{"formula": "tetragonal TiPd₂Zn₃", "sg": "P4mm, no. 99", "xc": "HSE06 hybrid DFT", "computed Eg [eV]": 0.00}
{"formula": "LuLiO2", "sg": "P63/mmc", "xc": "HSE06 hybrid DFT", "formation energy from the elements [eV/atom]": -2.93}
{"formula": "Mg2Hg3Zn3S8", "sg": "P3m1", "xc": "HSE06 hybrid DFT", "computed lowest direct bandgap [eV]": 1.440, "hole conductivity effective mass (directional harmonic mean) [mₑ]": 0.504}
{"formula": "rhombohedral CdGaSbTe", "sg": "R3m, no. 160", "case": "lattice fixed to that of HgGaSbTe", "xc": "r2SCAN meta-GGA", "computed Eg [eV]": 0.25}
{"formula": "InAlSb2", "sg": "P3m1", "xc": "r2SCAN meta-GGA", "highest phonon frequency at q = 0 for the cell used in the calculation [1/cm]": 308.0}
{"formula": "TaNb2Mo2Rh", "sg": "I4mm", "case": "at 12 GPa", "xc": "r2SCAN meta-GGA", "density of states within about 0.4 eV of the Fermi energy [states/eV per atom]": 0.616}
{"formula": "orthorhombic Si₂CN₄", "sg": "Aea2, no. 41", "case": "(001) plane strained biaxially by +1%", "xc": "SevenNet-0+D3(BJ) (machine-learned potential)", "average volume per atom [Å^3/atom]": 13.5}
{"formula": "Zn3HgS2Se2", "sg": "C2", "xc": "r2SCAN meta-GGA", "hole conductivity effective mass (directional harmonic mean) [mₑ]": 0.283, "highest phonon frequency at q = 0 for the cell used in the calculation [1/cm]": 307.8, "formation energy referenced to the I4̄2d phases of Hg₂SSe and Zn₂SSe [meV per atom]": 8.859}
{"formula": "tetragonal Ba₂IrNiO₆", "sg": "I4/mmm, no. 139", "case": "lattice fixed to that of Sr₂IrNiO₆", "xc": "DFT (PBEsol)", "remark": "doubtful", "density of states within about 0.2 eV of the Fermi energy [states/eV per atom]": 0.306, "largest on-site spin moment [Bohr magnetons]": 1.686}
{"formula": "monoclinic In₃AlSb₂As₂", "sg": "C2, no. 5", "xc": "SevenNet-l3i5 (machine-learned potential)", "lowest optical phonon frequency at Γ (imaginary shown as negative) [1/cm]": 47.22}
{"formula": "ZrSn2Te6", "sg": "R-3", "xc": "r2SCAN meta-GGA", "computed Eg [eV]": 0.00}
{"formula": "cubic K₂HfTeO₆", "sg": "Fm3̄m, no. 225", "case": "under uniaxial strain of +2.4% in the [001] direction", "xc": "r2SCAN meta-GGA", "average volume per atom [Å^3/atom]": 13.1}
{"formula": "TaPdCu", "sg": "P-6m2", "xc": "MACE-MPA-0 (machine-learned potential)", "C44 [GPa]": 34.96, "Poisson's ratio νH in the Hill approximation": 0.351, "isotropic aggregate VP [km/s]": 4.615, "isotropic aggregate VS [km/s]": 2.209, "Debye temperature from elastic wave velocities [K]": 299.6}
{"formula": "Si2GeSn", "sg": "Fmm2", "case": "at 2 GPa", "xc": "DFT-LDA", "average volume per atom [Å^3/atom]": 24.1}
{"formula": "GaAl4N2P3", "sg": "I-4m2", "case": "-2.4% biaxial strain in the (001) plane", "xc": "r2SCAN meta-GGA", "lattice strain perpendicular to the (001) planes [%]": 2.814}
{"formula": "Mn8B3C", "sg": "P422", "xc": "DFT (PBEsol)", "C33 [GPa]": 496.8, "C44 [GPa]": 209.2, "Poisson's ratio νH in the Hill approximation": 0.294, "isotropic aggregate VP [km/s]": 8.541, "isotropic aggregate VS [km/s]": 4.616, "Debye temperature from elastic wave velocities [K]": 754.4}
{"formula": "tetragonal ordered Mg₀.₅Cd₀.₅Te", "sg": "P4̄m2, no. 115", "case": "+3% biaxial strain parallel to (001), zero out-of-plane strain", "xc": "r2SCAN meta-GGA", "strain energy [meV per atom]": 14.76, "average in-plane stress (σxx + σyy)/2 (tensile > 0) [GPa]": 2.244}
{"formula": "hexagonal HfNi₆Sn", "sg": "P6̄m2, no. 187", "xc": "HSE06 hybrid DFT", "formation energy from the elements [eV/atom]": -0.28}
{"formula": "W3TaRh2", "sg": "Fmm2", "xc": "DFT (PBEsol)", "density of states within about 0.2 eV of the Fermi energy [states/eV per atom]": 0.950, "orientationally averaged unscreened plasma frequency [eV]": 3.752, "orientation-averaged ρλ product [10⁻¹⁶ Ω m²]": 11.29}
{"formula": "hexagonal MgSc₂N", "sg": "P6₃/mmc, no. 194", "xc": "PET-OMat-S (machine-learned potential)", "shear modulus (VRH average) [GPa]": 35.83, "modulus of elasticity (Hill average) [GPa]": 92.54, "C11 [GPa]": 161.3, "C12 [GPa]": 57.73, "C13 [GPa]": 23.90, "C33 [GPa]": 139.7}
{"formula": "cubic TiCo₂Al", "sg": "Fm3̄m, no. 225", "case": "lattice fixed to that of TiAg₂Al", "xc": "r2SCAN meta-GGA", "remark": "doubtful; without LO-TO splitting", "ω_max(Γ) [1/cm]": 201}
{"formula": "YPd2As2", "sg": "P-3m1", "case": "on the lattice of YCu2As2", "xc": "HISS+SOC", "computed Eg [eV]": 0.00}
{"formula": "monoclinic Rb₂Li₂GeO₄", "sg": "C2/m, no. 12", "xc": "DFT (PBEsol)", "computed Eg [eV]": 2.58}
{"formula": "MgZn2SeTe2", "sg": "Imm2", "xc": "r2SCAN meta-GGA", "mean electronic dielectric constant ε∞": 6.381, "n∞ (orientational average)": 2.526}